Ge$_5$Si$_3$C$_2$(11$\bar{2}$0) (R3m), 3.6 Å thin film by GGA-PBEsol (remark: doubtful: the gap is so narrow that the bands may be crossed or inverted) → computed direct band gap 0.144 eV
Ge$_2$STe(010) (Cm), 4.0 Å thin film by HSE03 → computed direct band gap 1.704 eV